LAK on r2SCAN geometries run on InGaZnO4 in the amorphous phase, H atom (of a hydroxyl; nearest O at 0.992 and 1.58 Å; its O has Zn at 1.93 Å (which has 4 O), Ga at 1.96 Å (6 O)) at interstitial H (charge -1; as a hydroxyl; nearest metals Zn at 2.2 Å, Ga at 2.2 Å, Ga at 2.6 Å, Zn at 2.8 Å and In at 3.1 Å) (remark: such values missed their lab check, which had only other elements; a learned potential made the glass; metals trap two of the electrons, and in HSE06 such forms are almost never as stable as charge +1; includes a lasting rearrangement of the glass) finished: ²H quadrupole coupling constant C_Q = 0.200 MHz, quadrupolar asymmetry = 0.14
r2SCAN meta-GGA run on amorphous InGaO_x (In/Ga = 3/1), H atom (neighbours Ga at 1.69 Å (which has 3 O), In at 1.99 Å (5 O); nearest O at 2.73 and 2.76 Å) at an O vacancy holding one H (charge +1; as H on metal; the missing O was bonded to 2 In and 2 Ga; nearest metals Ga at 2.0 Å, In at 2.1 Å, Ga at 2.3 Å, In at 2.7 Å and Ga at 3.3 Å) (remark: such values missed their lab check, which had only other elements; a learned potential made the glass) finished: ²H quadrupole coupling constant C_Q = 0.066 MHz, quadrupolar asymmetry = 0.23